Computed values

According to r2SCAN shifted to the HSE06 gap, YNbRh2Sb2 (Pmn21) has a n (E ∥ a, λ = 589 nm) of 5.52, a nb(589 nm) of 5.70 and a RI at 589 nm (along c) of 5.70.